| Compound | Space group | System | Functional | Remark | Result |
|---|---|---|---|---|---|
| Mn₂AuZn | P4/mmm, tetragonal | +2.25% strain along [110], no Poisson relaxation | DFT (PBE) | not the ground state | near-Fermi-level density of states (DOS, window half-width ≈ 0.2 eV) 0.604 states/eV per atom; Fermi-surface average of vF 4.503 10⁵ m/s; spin polarisation in the vicinity of the Fermi level -43.53 %; highest spin magnetic moment among all atomic sites 3.712 μB; E(ε) − E(0) 4.148 meV atom⁻¹; longitudinal stress in uniaxial tension (+) or compression (−) 3.799 GPa |
| GeSnO₄ | Cmmm, orthorhombic | - | DFT (PBE) | - | theoretical bandgap 0.6 eV |
| ScInN₂ | P3m1, trigonal | (0001) in-plane biaxial strain of +1.5% | DFT (PBE) | - | theoretical bandgap 1.3 eV |
| Mo₂Ti₂CN₃ | P3m1, trigonal | - | DFT (PBEsol) | - | net magnetic moment μ 0.1 μB per atom |